* GaPt₇Ca₂Si₃ [I4̄m2], neutral V_Pt (site 2 of 4), supercell of 26 atoms: r2SCAN density of states within about 0.4 eV of the Fermi level 0.271 states/eV per atom
* V₂CS₂ [R3̄m], As_S, 1-in-14 replacement: r2SCAN+D3(BJ) density of states within about 0.4 eV of the Fermi level 0.352 states/eV per atom
* Ba2CaMg3 [P4/mmm], neutral Ba vacancy, 24-atom cell: HSE06 density of states within about 0.4 eV of the Fermi level 0.835 states/eV per atom
* In₃Ag₁₃ [Amm2], neutral In_Ag (site 4 of 7), supercell of 32 atoms: OFR2 density of states within about 0.4 eV of the Fermi level 0.275 states/eV per atom
* Co₄LaB [P6/mmm], Ba_La (20-fold site), 1-in-6 replacement: HSE06 (remark: doubtful: the cells may be in different spin or electronic states, so their differences needn't come from the stated change) density of states within about 0.4 eV of the Fermi level 0.407 states/eV per atom, spin polarisation near the Fermi level -26.68 %, net spin moment of the cell 30.94 μB, largest spin moment on one atom 1.952 μB
* L12 Fe₃Ge, Bi_Fe, Bi doping level: 16.7%: WC density of states within about 0.4 eV of the Fermi level 1.083 states/eV per atom, spin polarisation near the Fermi level -43.03 %, net spin moment of the cell 11.22 μB, largest spin moment on one atom 2.688 μB
* RhMoNbTa [F4̄3m], neutral V_Rh, supercell of 32 atoms: PBEsol density of states within about 0.4 eV of the Fermi level 0.836 states/eV per atom
* AlGa₂Ca [Pnma]: r2SCAN density of states within about 0.4 eV of the Fermi level 0.269 states/eV per atom
* Al₆CuAg [Fm3̄m], Co_Cu, 1-in-4 replacement: r2SCAN density of states within about 0.4 eV of the Fermi level 0.394 states/eV per atom
* MoTiW₂Se₈ [Pmm2], neutral Seᵢ, supercell of 24 atoms: rVV10 (remark: doubtful: the cells may differ in a second way, such as a distortion that only some of them made, so their differences needn't come from the stated change) density of states within about 0.4 eV of the Fermi level 0.390 states/eV per atom
* TaSn₂TiS₈, neutral V_S (next to 1 Sn and 2 Ta) in a sheet, supercell of 36 atoms: TASK density of states within about 0.4 eV of the Fermi level 0.224 states/eV per atom
* Pd₆TiSr [P4/mmm], neutral V_Sr, supercell of 32 atoms: TM density of states within about 0.4 eV of the Fermi level 0.737 states/eV per atom
* Cu₄Ag₈La [C2/m], Pt_Ag (14-fold site), 1-in-16 replacement: vdW-DF-C09 density of states within about 0.4 eV of the Fermi level 0.343 states/eV per atom
* In₃TiSc₁₂ [P4/mmm], Al_In (site 1 of 2), 1-in-6 replacement: HSE06 density of states within about 0.4 eV of the Fermi level 1.024 states/eV per atom
* GaCu₂PtSc₄ [R3̄m], Zr_Sc (14-fold site), 1-in-16 replacement: HSE06 density of states within about 0.4 eV of the Fermi level 0.494 states/eV per atom
* Al₃RuHf₂ [R3̄m]: PBEsol density of states within about 0.4 eV of the Fermi level 0.762 states/eV per atom